Crystal & Space group & Functional & Remark & Mixing energy relative to Si₃N₄ and Ge₃N₄ in the P63/m structure [meV per atom] \\
\hline
ordered Si₁.₅Ge₁.₅N₄ & Pm & DFT-LDA & doubtful: it includes the strain energy of another functional's geometry & 15.47 \\
ordered Si₀.₅Ge₂.₅N₄ & Pm & PBE+D3(BJ) & doubtful: it includes the strain energy of another functional's geometry & 10.84 \\
ordered Si₂.₅Ge₀.₅N₄ & Pm & hybrid DFT (HSE06) & doubtful: it includes the strain energy of another functional's geometry & 10.83 \\